First-principles data

hydroxylated β-Ga2O3(010), with 5.8 terminal OH and 5.8 bridging OH per nm², reaction O-Ga(NMe2)2* + H2O → O-Ga(NMe2)(OH)* + HNMe2 (co-reactant's ligand exchange; following O-H* + Ga(NMe2)3 → O-Ga(NMe2)2* + HNMe2; the grafted Ga is bonded to one O and one OH of the surface), 1.37 nm² cell; r2SCAN+rVV10 (remark: the saddle covers only a later part of the step); q_B(reacting Ga, TS): 1.81 e; q_B(reacting N, TS): -1.18 e
adsorbate-free GaSb(110), etch step *SbH + HCl(g) → Cl (on 1 Ga) + *SbH-H (HCl splitting its H-Cl bond; once the site has reacted with 1 HCl), 1.58 nm² slab model; r2SCAN+rVV10 (remark: charges from the smooth valence density); AIM atomic charge of the reacting Ga at the TS geometry: 0.57 e; AIM atomic charge of the reacting Sb at the TS geometry: 0.09 e; AIM atomic charge of the reacting Cl at the TS geometry: -0.50 e; AIM atomic charge of the reacting H at the TS geometry: 0.06 e